DFT results

a threefold-coordinated As with a dangling bond, bonded to one As, one Ga and one In, near the interface of Al₂O₃ on the As-terminated In₀.₅Ga₀.₅As(001) surface (1.4 Å into the In0.5Ga0.5As from interface 2, the lower As-terminated (001) face of In0.5Ga0.5As against Al2O3, total charge +1, reaction: As-H + H in a bond of the channel → bare As + H2) was studied in HISS (remark: one path at one site in one model; the bonds that change differ from those named; an end point may not be fully relaxed; the reactants have a lower arrangement; not checked against measurements), where its initial-state energy relative to an isolated neutral dangling bond, gas-phase H₂ and a hole at the valence-band maximum of In₀.₅Ga₀.₅As equals -0.72 eV.